Mg₃CdO₄ in Pmm2 was studied in rSCAN, where its hole effective mass (harmonic mean over directions) equals 1.000 m0. Within r2SCAN, AlGa3S6 in P1 (remark: doubtful) is found to have a hole effective mass (harmonic mean over directions) of 1.022 m0. Within r2SCAN, Na₃Li₅S₄ in Pm (remark: doubtful) is found to have a hole effective mass (harmonic mean over directions) of 1.178 m0. Within r2SCAN+rVV10, TiSn₃S₈ in P2/m is found to have a hole effective mass (harmonic mean over directions) of 0.885 m0, a Voigt–Reuss–Hill shear modulus of 22.45 GPa, a VRH-averaged elastic modulus E of 55.73 GPa and a Poisson's ratio (Voigt–Reuss–Hill average) of 0.241. YSbO₃ in R3m was studied in LAK (remark: doubtful), where its hole effective mass (harmonic mean over directions) equals 2.047 m0. Cs2PoBrCl5 in I4mm was studied in r2SCAN, where its hole effective mass (harmonic mean over directions) equals 2.197 m0, its highest Γ-point phonon frequency of the simulation cell equals 275.6 cm-1 and its alloy formation enthalpy from the Fm3̄m parent compounds Cs₂PoBr₆ and Cs₂PoCl₆ equals 2.598 meV/atom. Within PBEsol, MgCd2Zn3S6 in Pmm2 is found to have a hole effective mass (harmonic mean over directions) of 0.441 m0, a Voigt–Reuss–Hill shear modulus of 24.16 GPa, a VRH-averaged elastic modulus E of 64.88 GPa, a Poisson's ratio (Voigt–Reuss–Hill average) of 0.342 and a polycrystalline longitudinal sound velocity of 4.954 km s⁻¹. Ga₄AlAs₂Sb₃ in Cm was studied in HSE06, where its hole effective mass (harmonic mean over directions) equals 0.130 m0. Within PBEsol, KBa₂InBr₆ in R3 is found to have a hole effective mass (harmonic mean over directions) of 4.608 m0, a Voigt–Reuss–Hill shear modulus of 3.74 GPa, a VRH-averaged elastic modulus E of 10.35 GPa, an elastic constant C11 of 24.25 GPa and an elastic constant C12 of 16.97 GPa. Tl2GeClBr3 in Immm was studied in PBEsol, where its hole effective mass (harmonic mean over directions) equals 0.119 m0. Within OFR2, KTlSe₃ in Cmc2₁ is found to have a hole effective mass (harmonic mean over directions) of 0.768 m0. SrMgAsI in R-3m was studied in rVV10, where its hole effective mass (harmonic mean over directions) equals 0.464 m0, its Voigt–Reuss–Hill shear modulus equals 14.91 GPa, its VRH-averaged elastic modulus E equals 37.66 GPa, its elastic constant C11 equals 58.49 GPa and its elastic constant C12 equals 17.77 GPa.